Calculated properties

Task: estimate the harmonic transition-state theory on rev-vdW-DF2 result for the loss of one F atom from adsorbed Ti(NH₃)F₂ to the N/Ti-terminated TiN(100) surface, leaving Ti(NH₃)F* and F* (remark: this method missed its lab check on barriers).
Answer: log10 of the forward rate constant in s⁻¹ at 200 °C -1.8, log10 of the forward rate constant in s⁻¹ at 300 °C 0.7, log10 of the forward rate constant in s⁻¹ at 400 °C 2.5 and 300 °C reverse rate constant per site at unit coverages, log10(k/s⁻¹) 12.1

Task: estimate the r2SCAN-D4//ωB97X-D3(BJ) result for vapor-phase C₂H₅F splitting into neutral CH₂F and CH₃ fragments (parent molecule: fluoroethane) (remark: not checked against measurements).
Answer: bond dissociation energy D_0 3.58 eV

Q: What does r2SCAN+rVV10 give for an unsupported (101) nanosheet comprising 5 cationic layers of t-Hf₀.₅Zr₀.₅O₂ (P42/nmc) (top and bottom each with 4 extra O as peroxide per 45 Å² cell, alternating atomic layers of Hf and Zr, (hkl) in the 3.6 × 3.6 × 5.2 Å setting) (remark: the same calculation in HSE06 missed its lab check; it may have no barrier to the lower form; only metastable; the k-mesh can miss a band edge)?
A: The bulk-based ionization potential (IP) of the surface with higher E_vac is 8.28 eV and the ionization energy (IE) from the bulk VBM to the lower of the two faces' vacuum levels is 7.82 eV.

Q: What does RPBE//rev-vdW-DF2 give for the reaction NiF* → Ni* + F* on Ni/Si-terminated NiSi(111) (remark: a bond is so stretched that an adsorbate may be little more than its pieces; no saddle was found on the path)?
A: The E_max(proposed path) − E(adsorbed reactant) is 0.00 eV.

Task: estimate the DFT-r2SCAN result for an In atom (bonded to 5 O; 2.86 Å from the defect) at interstitial H (charge +1; as a hydroxyl; nearest metals In at 2.5 Å, In at 2.5 Å, In at 2.6 Å, In at 2.7 Å and In at 2.8 Å) in amorphous In2O3 (remark: not checked against measurements; a learned potential made the glass; without the cell's charged background, about 0.2 eV higher per unit of positive charge; with the core hole its sign may differ).
Answer: ΔE_B(In 1s, initial state) with respect to the pristine-film In average 0.35 eV and initial-state In 1s core-level shift (CLS) from the same atom's binding energy in the pristine structure 0.07 eV

Task: estimate the ωB97M-V without VV10//ωB97X-D3(BJ) result for gaseous Ta(tBu)F4 (name: (tert-butyl)tetrafluorotantalum) (remark: not checked against measurements).
Answer: mean static electronic polarisability 13.6 Å^3

Q: What does rev-vdW-DF2 give for the reaction SiFI* → SiI* + F* on Si-terminated tetragonal WSi2(112)?
A: The F–Si distance in the transition state, breaking bond is 1.86 Å, the imaginary frequency of the transition state (magnitude, rigid slab) is 173 cm^-1, the net Bader charge of the adsorbate at the transition state is -0.44 e and the change in forward activation energy on including zero-point energy is -0.03 eV.

Task: estimate the r2SCAN + SOC result for ZrNiH₃ in Cmcm (DFT-r2SCAN optimised structure, a_0 < c_0 < b_0).
Answer: areal ballistic conductance for transport normal to the (001) plane 0.505 ×10¹⁵ S/m², areal ballistic conductance for transport normal to the (100) plane 0.563 ×10¹⁵ S/m², areal ballistic conductance for transport normal to the (010) plane 0.458 ×10¹⁵ S/m², areal ballistic conductance for transport normal to the (110) plane 0.565 ×10¹⁵ S/m², areal ballistic conductance for transport normal to the (101) plane 0.578 ×10¹⁵ S/m² and areal ballistic conductance for transport normal to the (011) plane 0.491 ×10¹⁵ S/m²

Q: What does DFT-r2SCAN give for an O atom (bonded to 1 In, 2 Ga and 1 Zn; 3.68 Å from the defect) at interstitial H (charge +1; as a hydroxyl; nearest metals In at 2.6 Å, Zn at 2.6 Å, In at 2.6 Å, Ga at 2.7 Å and Zn at 2.9 Å) in amorphous InGaZnO4 (cooled at 3 K/ps) (remark: such values missed their lab check; a learned potential made the glass; includes a lasting rearrangement of the glass; the sign means little, as η is near 1)?
A: The ¹⁷O quadrupole coupling constant (C_Q) is -2.84 MHz and the electric field gradient asymmetry parameter is 0.94.

Q: What does DFT-HSE06 give for Se_Sn point defect in unsupported puckered 2D SnSe (remark: the same atoms are lower as another defect; a carrier spreads over the cell; such sites, shapes and spins missed their lab check)?
A: The total magnetic moment (spin only) in charge state -1 is 1 μB.

Q: What does HSE06 on r2SCAN geometries give for an O atom (bonded to 3 In and 1 Zn; 3.30 Å from the defect) at an O vacancy holding two H (charge 0; as two H on metals; the missing O was bonded to 3 In and 1 Ga; nearest metals In at 2.2 Å, In at 2.2 Å, In at 2.2 Å, Ga at 2.3 Å and In at 3.1 Å) in amorphous mixed oxide of indium, gallium and zinc in the atomic proportions 4:1:1 (remark: such values missed their lab check; a learned potential made the glass)?
A: The ¹⁷O quadrupole coupling constant (C_Q) is 2.70 MHz.

Q: What does CCSD(T)//ωB97X-D3(BJ) give for gaseous InMe (name: methylindium) (remark: not checked against measurements)?
A: The vertical ionisation energy (VIE) is 7.60 eV and the AIE is 7.42 eV.

Q: What does PBE0-D3(BJ) give for gaseous In(OSiMe3)3?
A: The R(In-O), central atom-ligand is 1.961 Å, the intrinsic atomic orbital charge on the central In is 1.37 e and the atoms-in-molecules (AIM) charge of the central In atom is 1.89 e.

Q: What does rev-vdW-DF2 give for the band of the Ge-Cl stretch of Cl bonded to Ge (one mode per cell) at the reacting site before the step SiCl2(g) + Cl* → SiCl3* (at a surface Ge atom next to Si) on Cl-passivated Si(001)-2×1 (computational cell 2.4 nm² in area) (remark: not checked against measurements)?
A: The IR intensity per cell with the field normal to the surface is 7.6 km/mol.

Task: estimate the PBEsol on HSE06 geometries result for a hydrogen–nitrogen defect pair (Hᵢ–N_O) in monoclinic zirconia (charge -1, spin 1/2, on the O site with 3 Zr at a mean 2.09 Å, about C1 symmetry, nucleus: Zr with 7 O at 2.03 to 2.28 Å, 3.35 Å from the atom with the most spin) (remark: not checked against measurements; this charge is never the stable one).
Answer: ⁹¹Zr quadrupole coupling constant C_Q -21.9 MHz

Task: estimate the PBE0-D3(BJ)//ωB97X-D3(BJ) result for the gas-phase dissociation SiMe2(SH) → SiMe2 + SH (remark: not checked against measurements).
Answer: bond dissociation energy D_0 3.06 eV

Task: estimate the r2SCAN + T-matrix and Boltzmann transport result for nitrogen replacing oxygen in m-hafnium oxide (O site with CN = 3, q = -1, defect conc. 1E20/cm3, T = 300 K, relaxation-time approx., excl. free-carrier scattering) (remark: this method missed its lab check on dopants that give free carriers; the defect's scattering is probably a little low; the host's anharmonic force constants fit less well than usual).
Answer: frequency below which phonons carry 50% of the heat 2.3 THz and mean free path below which phonons carry 50% of the heat 41 nm

Task: estimate the HISS result for an O-vacancy defect near the Hf₀.₅Zr₀.₅O₂(100) (orthorhombic)/SiO₂ (amorphous) interface (5.7 Å into the amorphous SiO2 from interface 1, at a site bonded to 2 Si, Fermi level at the VBM of orthorhombic Hf0.5Zr0.5O2, against O2 molecules) (remark: one site in one model; includes a wider rearrangement of the stack; not converged with the cell's size; not checked against measurements).
Answer: formation energy (q = +2) -1.81 eV and formation energy (q = +1) 2.16 eV

Task: estimate the r2SCAN with HSE06 band edges + a polaron self-interaction correction result for B on Si's site in alpha-Si3N4 in P31c (on the 6c site with 4 N neighbours at a mean 1.73 Å) (remark: such peaks were too low in GaN; this method missed its lab check on levels).
Answer: peak emission energy E_em for electron capture at charge 0 (if radiative) 4.09 eV

Q: What does r2SCAN+rVV10 give for XeF₂ adsorbed on the α-cristobalite SiO₂ (101) surface (4.9 single silanols nm⁻²) (coverage 0.61 per nm², reacted: split into XeOHF (with OH from the surface, unbound) and F (on Si), 1 Xe-F bond opened) (remark: this method missed its lab check; other products may be lower)?
A: The energy change on reactive adsorption of the gas-phase molecule (negative if exothermic) is -0.83 eV.

Q: What does harmonic transition-state theory on optB88-vdW//rev-vdW-DF2 give for the reaction Mo(PhMe)* → Mo* + PhMe* on Mo(110) (remark: the same calculation in rev-vdW-DF2 missed its lab check on barriers)?
A: The log10 of the forward rate constant in s⁻¹ at 200 °C is 9.5, the log10 of the forward rate constant in s⁻¹ at 300 °C is 10.2, the log10 of the forward rate constant in s⁻¹ at 400 °C is 10.6 and the 300 °C reverse rate constant per site at unit coverages, log10(k/s⁻¹) is 9.3.

Task: estimate the scalar-relativistic r2SCAN result for the Ge + Y system (two neutral atoms in free space) (lowest electronic state found, unrestricted calculation).
Answer: twice the total spin projection (2S_z) at 0.3 Å 1, twice the total spin projection (2S_z) at 0.35 Å 1, twice the total spin projection (2S_z) at 0.45 Å 1, twice the total spin projection (2S_z) at 0.5 Å 1, twice the total spin projection (2S_z) at 0.6 Å 3 and twice the total spin projection (2S_z) at 0.7 Å 3

Q: What does ωB97M-V//PBE0-D3(BJ) give for the gas-phase reaction Hf(NMe2)3(OSiH3) → Hf(NMe2)2(OSiH3) + NMe2 (remark: not checked against measurements)?
A: The DH_298 (bond dissociation enthalpy) is 392.9 kJ mol⁻¹, the reaction Gibbs free energy at 298 K and 1 bar is 334 kJ mol⁻¹, the reaction Gibbs free energy at 500 K and 1 bar is 292 kJ mol⁻¹ and the reaction Gibbs free energy at 700 K and 1 bar is 252 kJ mol⁻¹.

Task: estimate the DFT-PBEsol result for the 8-formula-unit anatase TiO₂ supercell with 1 Sn substituted for Ti ((001) film at +2% biaxial strain, space group P2, the ideal anatase cell's axes a ≤ b) (remark: not checked against measurements; functionals disagree on whether it's polar; includes local shifts around the defects).
Answer: polar displacement parallel to a averaged over titanium sites 0.006 Å, mean Ti polar displacement along the b axis 0.006 Å and site-averaged Ti polar displacement δ_c 0.000 Å

Q: What does HSE06 on r2SCAN geometries give for cleavage on the (110) plane of indium antimonide (InSb) in F4̄3m (cleavage across an interplanar gap of 2.32 Å, exposing In and Sb atoms on each side) (remark: not checked against measurements)?
A: The ideal work of separation to form two surfaces relaxed with (1×1) periodicity is 0.848 J/m².

Q: What does DFT-r2SCAN give for a Zn atom (bonded to 4 O; 3.91 Å from the defect) at an O vacancy holding one H (charge -1; as H on metal; the missing O was bonded to 2 Ga and 1 Zn; nearest metals Ga at 1.4 Å, Zn at 1.5 Å, Ga at 2.1 Å, Zn at 3.1 Å and Ga at 3.3 Å) in amorphous gallium zinc oxide with an atomic Ga:Zn ratio of 2:1 (remark: not checked against measurements; a learned potential made the glass; metals trap two of the electrons, and in HSE06 such forms are almost never as stable as charge +1; without the cell's charged background, about 0.2 eV higher per unit of positive charge; with the core hole its sign may differ)?
A: The ΔE_B(Zn 1s, initial state) with respect to the pristine-film Zn average is -0.12 eV and the initial-state Zn 1s core-level shift (CLS) from the same atom's binding energy in the pristine structure is -0.20 eV.

Q: What does LAK on r2SCAN geometries give for a Ga atom (bonded to 4 O at 1.80 to 1.89 Å) (the higher in coupling of 2 such) in amorphous indium gallium oxide with an atomic In:Ga ratio of 1:1 (sample 4, generated by quenching, no defect introduced) (remark: such values missed their lab check; a learned potential made the glass)?
A: The NQCC C_Q for Ga-71 is -14.0 MHz.

Q: What does DFT-r2SCAN give for arsenic replacing oxygen in corundum-type gallium oxide?
A: The r_min(As–O), charge state q = +5 is 1.73 Å, the As displacement from the ideal lattice site, charge state +5 is 1.17 Å, the r_min(As–O), charge state q = +4 is 1.77 Å, the As displacement from the ideal lattice site, charge state +4 is 1.24 Å, the r_min(As–O), charge state q = +3 is 1.80 Å and the As displacement from the ideal lattice site, charge state +3 is 1.26 Å.

Q: What does r2SCAN+rVV10 give for an F atom (in F4W; bonded to W, and to Al of the surface) of reacted WF6 (split into F4W (on Al and Ru) and 2 × F (on Al and Ru)) on bare RuAl (110) substrate (coverage 1.00 × 10¹⁴ cm⁻²) (remark: other products may be lower)?
A: The interatomic distance between bonded F and W atoms is 2.01 Å, the F(adsorbate)-Al(surface) bond distance is 1.96 Å and the perpendicular height above the outermost heavy atom of the adsorbate-free substrate is 2.1 Å.

Q: What does r2SCAN ΔSCF give for an O atom (neighbours Zn at 1.90 Å (which has 4 O), Zn at 1.91 Å (4 O), Zn at 1.93 Å (3 O); 3.62 Å from the defect) at an O vacancy holding one H (charge -1; as H on metal; the missing O was bonded to 1 In and 3 Zn; nearest metals In at 1.9 Å, Zn at 1.9 Å, Zn at 2.3 Å, Zn at 2.4 Å and Zn at 3.6 Å) in amorphous indium zinc oxide with an atomic In:Zn ratio of 1:2 (remark: not checked against measurements; a learned potential made the glass; it may ionize in a larger cell; metals trap two of the electrons, and in HSE06 such forms are almost never as stable as charge +1; without the cell's charged background, about 0.2 eV higher per unit of positive charge)?
A: The core-electron binding energy shift ΔCEBE of O 1s from the O mean in the defect-free film is -0.98 eV.

Q: What does ωB97X-D3(BJ) give for the gas-phase abstraction MoH2Cp2 + H → MoHCp2 + H2?
A: The entropy change of the reaction at 298 K and 1 bar is 26.5 J/(mol K) and the ΔZPVE from reactants to products is 0.9 kJ mol⁻¹.

Task: estimate the r2SCAN molecular dynamics result for the recoil ejection of Al from the surface of bare AlN(101̄0) slab (Al sitting 0.21 Å below the top atom, 3-fold coordinated to substrate N, one run after a 13.92 eV kick straight out along the normal, lateral cell area 0.93 nm², 0 K).
Answer: potential energy gain after 54.19 fs 10.68 eV, potential energy gain after 67.59 fs 11.15 eV and potential energy gain after 83.06 fs 11.86 eV